First-principles data

compound  space group  case  functional  H⁺ interstitial formation energy at the top of the valence band (chemical potential from H2 gas) [eV]
Cd2Ta2O7  Fd-3m  interstitial H  r2SCAN, against HSE06's band edges  -2.25